Calculated properties

Mo3Mg (Pm-3n) by DFT-r2SCAN => formation energy from the elements 0.28 eV atom⁻¹
HfTiV2Ge2 (Cmcm) by PET-OMAD-S (machine-learned potential) => formation energy from the elements -0.63 eV atom⁻¹
Ag3HfF7 (R3m) by DFT (LDA) (remark: doubtful: it includes the strain energy of another functional's geometry) => formation energy from the elements -2.39 eV atom⁻¹
sulvanite NbCu3Te4 by DFT-HSE06 (remark: doubtful: it includes the strain energy of another functional's geometry) => formation energy from the elements -0.41 eV atom⁻¹
LiAgTlAlS4 (I-4) by DFT-r2SCAN => formation energy from the elements -0.86 eV atom⁻¹
Hf4Ru5Li (P4/mmm) by vdW-DF3-opt1 => formation energy from the elements -0.56 eV atom⁻¹
Ta3WAs4 (Cm) by DFT-PBEsol => formation energy from the elements -0.42 eV atom⁻¹
ordered LuTe0.5S0.5 (R3m) by PET-OMat-S (machine-learned potential) => formation energy from the elements -1.53 eV atom⁻¹
NiFe (Pm-3m) by DFT-PBEsol => formation energy from the elements 0.10 eV atom⁻¹
In6PAs2Sb3 (Cm) by N12 => formation energy from the elements -0.07 eV atom⁻¹
PtSbS (P2_13) by PET-MAD-S 1.6 (machine-learned potential) => formation energy from the elements -0.48 eV atom⁻¹
CsRbCd2SbAs (Amm2) by DFT (LDA) (remark: doubtful: it includes the strain energy of another functional's geometry) => formation energy from the elements -0.41 eV atom⁻¹